{"compound": "baddeleyite-type hafnium oxide", "system": "barium-fluorine pair (Ba_Hf–Fᵢ)", "method": "HSE06", "remark": "Ba_Hf–F_i can rearrange into a lower defect; F_i can rearrange into a lower defect", "binding energy (positive if they attract) (Ba_Hf(-2) + F_i(-1) → Ba_Hf–F_i(-3)) [eV]": 0.53}
{"compound": "monoclinic zirconia", "system": "fluorine-hafnium pair (F_O–Hf_Zr)", "method": "HSE06", "binding energy (positive if they attract) (F_O(+1) + Hf_Zr(0) → F_O–Hf_Zr(+1)) [eV]": 0.00, "binding energy (positive if they attract) (F_O(0) + Hf_Zr(0) → F_O–Hf_Zr(0)) [eV]": -0.02}